rhombohedral CHf3S3 in R3m
functional: r2SCAN meta-GGA
formation energy: -1.45 eV per atom

Ba2PbO3 in P21/c
functional: HSE06 hybrid DFT
formation energy: -2.11 eV per atom

tetragonal CoHf2N2 in I4/mmm
functional: r2SCAN meta-GGA
formation energy: -1.55 eV per atom

orthorhombic O15SrV10 in Cmce
functional: r²SCAN+U
formation energy: -2.54 eV per atom

tetragonal ZnIn2O4 (zinc indate) in P4_122
functional: r2SCAN meta-GGA
formation energy: -1.73 eV per atom

Ca3N2 in R-3c
functional: rev-vdW-DF2
formation energy: -0.95 eV per atom
lab value: Ca3N2 (Ia-3): formation enthalpy -103.2 kcal/mol, or -0.895 eV/atom

SrRhP in Pnma
functional: r²SCAN+rVV10
formation energy: -1.03 eV per atom

rhombohedral P2Se6Sn in R3
functional: r²SCAN+rVV10
formation energy: -0.23 eV per atom

rhombohedral O6VY3 in R-3
functional: r2SCAN meta-GGA
formation energy: -3.56 eV per atom

orthorhombic CsMnNdS3 in Cmcm
functional: r²SCAN+rVV10
formation energy: -1.80 eV per atom

black dioptase (CuSiO3) in R-3
functional: r²SCAN+U
formation energy: -2.16 eV per atom

trigonal AlGaN2 in P3m1
functional: rev-vdW-DF2
formation energy: -1.06 eV per atom

orthorhombic CaInNO in Pca2_1
functional: HSE06 hybrid DFT
formation energy: -1.31 eV per atom

InTa3N4 in Pm-3m
functional: r2SCAN meta-GGA
formation energy: -0.46 eV per atom

rhombohedral Bi2(SO4)3 (dibismuth trisulfate) in R-3
functional: HSE06 hybrid DFT
formation energy: -1.39 eV per atom
lab value: Bi2(SO4)3 (phase not stated): formation enthalpy -2544.3 kJ/mol (298 K)

cubic Cr4Se8Si in F-43m
functional: r2SCAN meta-GGA
formation energy: -0.72 eV per atom

orthorhombic Ce2Cs2Te5 in Cmce
functional: r²SCAN+rVV10
formation energy: -1.41 eV per atom

tetragonal AuCu2Sb8Y4 in P-4m2
functional: r²SCAN+rVV10
formation energy: -0.76 eV per atom

hexagonal HfPd6Sc in P6_3/mmc
functional: r2SCAN meta-GGA
formation energy: -0.88 eV per atom

tetragonal HfSiTe (hafnium silicon telluride) in P4/nmm
functional: r²SCAN+rVV10
formation energy: -0.81 eV per atom

monoclinic C4Hf4Zr in C2/m
functional: r2SCAN meta-GGA
formation energy: -1.00 eV per atom

α-strontium metatantalate
functional: r²SCANh
formation energy: -3.31 eV per atom

orthorhombic Cu2KSe4V in Ama2
functional: r²SCAN+rVV10
formation energy: -0.80 eV per atom

stannite CZGeSe
functional: HSE06 hybrid DFT
formation energy: -0.49 eV per atom

IrPTe in Pbca
functional: HSE06+D3
formation energy: -0.72 eV per atom

BaAlBO4 in R3
functional: r2SCAN meta-GGA
formation energy: -3.09 eV per atom

Li8Ag in I4/mmm
functional: r2SCAN meta-GGA
formation energy: -0.05 eV per atom

Y4MgS7 in Cm
functional: r²SCAN+rVV10
formation energy: -2.29 eV per atom

tetragonal As5Ca2Cu6 in I4/mmm
functional: r2SCAN meta-GGA
formation energy: -0.43 eV per atom

rhombohedral GeIn4Se8 in R3m
functional: HSEsol
formation energy: -0.50 eV per atom

monoclinic CdO5Se2 in C2/c
functional: HSE06 hybrid DFT
formation energy: -0.88 eV per atom
lab value: CdO5Se2 (phase not stated): formation enthalpy -828 kJ/mol (298.15 K)

Sr2ZnAl in R3m
functional: r²SCAN+rVV10
formation energy: -0.20 eV per atom